Calculated properties

1. Ag5Al3, (100) film, about 9 Å thick ({103} on the underlying tetragonal axes), with Au for the outermost Ag: HSE12 near-Fermi-level density of states (DOS, window half-width ≈ 0.2 eV) 0.232 states/eV per atom
2. ScZr₄N₄ (001) surface (space group I4/m), film 9.1 angstroms in thickness: HSE06 near-Fermi-level density of states (DOS, window half-width ≈ 0.2 eV) 0.375 states/eV per atom
3. TiIrAu (100) surface (space group C2/m), film 8.7 angstroms in thickness: optB88-vdW near-Fermi-level density of states (DOS, window half-width ≈ 0.2 eV) 1.031 states/eV per atom
4. MoAl₄ (100) surface (space group I4/m), film 9.8 angstroms in thickness: HISS near-Fermi-level density of states (DOS, window half-width ≈ 0.2 eV) 0.248 states/eV per atom
5. NbNi (space group P4/mmm): LDA near-Fermi-level density of states (DOS, window half-width ≈ 0.2 eV) 0.906 states/eV per atom, average Fermi velocity 4.502 10⁵ m/s
6. IrRhZnGa (110) surface (space group F4̄3m), film 4.2 angstroms in thickness: PBEsol near-Fermi-level density of states (DOS, window half-width ≈ 0.2 eV) 1.081 states/eV per atom
7. NbWMoSe6 (space group Cm), sheet, 1 layer: optB88-vdW near-Fermi-level density of states (DOS, window half-width ≈ 0.2 eV) 0.512 states/eV per atom
8. U₃Si (space group I4/mcm): r2SCAN+SOC near-Fermi-level density of states (DOS, window half-width ≈ 0.2 eV) 1.956 states/eV per atom
9. TaNi (001) surface (space group P4/nmm), film 5.8 angstroms in thickness: r2SCAN+rVV10 near-Fermi-level density of states (DOS, window half-width ≈ 0.2 eV) 1.459 states/eV per atom
10. TiNbSi4 (space group C2/m), (100) surface, 20.4 Å film: HSE06 near-Fermi-level density of states (DOS, window half-width ≈ 0.2 eV) 0.395 states/eV per atom
11. Co₈Sn (space group I4/mmm): r²SCAN near-Fermi-level density of states (DOS, window half-width ≈ 0.2 eV) 0.632 states/eV per atom, near-EF spin polarization -54.63 %, max. atomic spin moment ms 1.877 μ_B
12. MgGa₅ (110) surface (space group C2/m), film 14.7 angstroms in thickness: LDA near-Fermi-level density of states (DOS, window half-width ≈ 0.2 eV) 0.378 states/eV per atom
13. Y₆Rh₅Ga (001) surface (space group Immm), film 21.7 angstroms in thickness: vdW-DF-C09 near-Fermi-level density of states (DOS, window half-width ≈ 0.2 eV) 0.613 states/eV per atom
14. ordered TiIn₀.₈Al₀.₂ (101) surface (space group P4/mmm), film 5.8 angstroms in thickness: HSE06 near-Fermi-level density of states (DOS, window half-width ≈ 0.2 eV) 0.589 states/eV per atom
15. Zr4N3 (space group I4/mmm), (100) surface, 6.8 Å film: PBEsol near-Fermi-level density of states (DOS, window half-width ≈ 0.2 eV) 0.532 states/eV per atom
16. ordered W₀.₅Mo₀.₅Si (110) surface (space group P4mm), film 11.2 angstroms in thickness: r²SCAN near-Fermi-level density of states (DOS, window half-width ≈ 0.2 eV) 0.480 states/eV per atom